First-principles data

formula  case  functional  remark  ΔΦ [eV]
unmodified copper (111)  ordered monolayer of the phosphonic acid C4H11O3P (R-PO(OH)2 → RPO3H* + ½ H2, R = butyl), packing density 3.64 molecules/nm², 1 per supercell  r2SCAN+rVV10 on rev-vdW-DF2 geometries  this kind of calculation missed its lab check; such changes were mostly too negative  -1.07